Computed values

| formula | system | theory | dNN(W–O) at q = 0 [Å] |
|---|---|---|---|
| baddeleyite (ZrO2) | W_i defect | HSE06 hybrid DFT | 2.09 |